Calculated properties

ReMo2NbS8 (P3m1), +3% (0001) biaxial strain by LDA (remark: doubtful) → maximum local spin moment 0.000 μ_B
LiCNi3 (Pm-3m) by PBE → net magnetic moment μ 0.1 μ_B/atom
InAu2 (P6_3/mmc) by LDA → average DOS within approximately ±0.2 eV of the Fermi level 0.299 states/eV per atom
K2Co3PdO6 (C2/m) by PBE+U → maximum local spin moment 2.650 μ_B
TaNbCN (P-6) by MACE-MPA-0 (machine-learned potential) (remark: without LO-TO splitting) → top zone-centre optical mode 552 cm-1
Al2NiCo (P4/mmm), pressure: 4 GPa by MACE-MPA-0 (machine-learned potential) → lowest q = 0 optical phonon frequency ν_opt (minus sign if imaginary) 170.8 cm-1
NbSi4C3Ge2 (P3m1) by rVV10 → volume 15 Å³ per atom
ZnLaPt2 (P4/mmm) by PBE → volume 20 Å³ per atom
PbSn2ZnO4 (I4mm) by PBEsol → calculated energy gap 1.4 eV
ScBCO, isolated sheet by GLLB-SC → calculated energy gap 1.7 eV
CrCu2AgO4 (C2/c) by PBE+U → length of lattice vector a 9.955 Å, unit-cell parameter b 4.810 Å, c lattice constant 9.840 Å, interaxial angle β in the conventional cell 118.6 deg
MnCs6O4 (P6_3mc) by r2SCAN → maximum local spin moment 4.340 μ_B
MoWS4 (P-6m2), pressure: 1.5 GPa by PBE+D3(BJ) → static dielectric constant 13
CrCoTa (P3m1) by RPBE → net magnetic moment μ 1.1 μ_B/atom
HfMnSi (P6_3/mmc) by PBE (remark: doubtful: it includes the strain energy of another functional's geometry) → formation enthalpy -0.4 eV atom⁻¹
Nb2ZrN3 (Immm), -1% (001) biaxial strain by r2SCAN → maximum distance from Zr to its first-shell neighbors 2.202 Å, strain along the (001) plane normal 1.012 %